crystal & space group & system & method & remark & surface energy [J/m2] \\
\hline
Sr$_2$PdIn$_2$ & C2/m, #12 & (0 0 1) face, d$_{slab}$ = 11.0 Å & PET-MAD-S 1.6 (machine-learned potential) & - & 0.66 \\
ScZr$_2$In$_3$ & Cmmm, #65 & (0 1 0) face, d$_{slab}$ = 13.3 Å & optB88-vdW & doubtful: it includes the strain energy of another functional's geometry & 1.40 \\
SrAuP & P2$_1$3, #198 & (1 1 0) face, d$_{slab}$ = 9.3 Å & hybrid DFT (HSE06) & - & 0.54 \\
Nb2V3Fe & P63/mmc & (10-10) surface, 4.3 Å film & DFT (PBEsol) & - & 2.98 \\
Co$_2$Pt$_3$Cu & P4/mmm, #123 & (1 0 1) face, d$_{slab}$ = 7.8 Å & DFT (r2SCAN) & - & 2.08 \\
Be$_6$NiZn & R$\bar{3}$m, #166 & (11$\bar{2}$0) face, d$_{slab}$ = 7.3 Å & DFT (PBEsol) & - & 1.85 \\
Cr$_3$GaC & Cmcm, #63 & (1 1 0) face, d$_{slab}$ = 10.9 Å & DFT (PBEsol) & - & 2.78 \\
Pt$_6$Ag$_5$ & C2/m, #12 & (1 0 0) face, d$_{slab}$ = 14.7 Å & DFT (PBEsol) & - & 1.95 \\
NaAgC$_2$ & P4/mmm, #123 & (1 1 0) face, d$_{slab}$ = 7.9 Å & DFT (PBEsol) & - & 0.18 \\
TiAgIn & P6$_3$/mmc, #194 & (11$\bar{2}$0) face, d$_{slab}$ = 9.3 Å & r2SCAN+D3(BJ) & - & 1.50 \\
CsVCl$_6$ & C2/m, #12 & (0 1 0) face, d$_{slab}$ = 6.9 Å & r2SCAN+SOC & doubtful: it includes the strain energy of another functional's geometry & 0.05 \\
Cd$_5$S$_4$Te & I$\bar{4}$m2, #119 & (1 0 0) face, d$_{slab}$ = 6.3 Å & r2SCAN+rVV10 & - & 0.54 \\
SrCu$_3$Si$_2$ & P6$_3$/mmc, #194 & (10$\bar{1}$0) face, d$_{slab}$ = 3.5 Å & DFT (PBEsol) & - & 1.31 \\
tungsten diarsenide & Cmc2$_1$, #36 & (0 1 0) face, d$_{slab}$ = 11.7 Å & hybrid DFT (HSE06) & doubtful: it includes the strain energy of another functional's geometry & 1.22 \\
Fr$_2$Na$_3$I$_5$ & C2/m, #12 & (0 1 0) face, d$_{slab}$ = 9.9 Å & HSE03 & doubtful: it includes the strain energy of another functional's geometry & 0.15 \\
Zn2WO4 & C2/c & (001) surface, 6.5 Å film & hybrid DFT (HSE06) & doubtful: the cells may differ in a second way, such as a distortion that only some of them made, so their differences needn't come from the stated change & 0.70 \\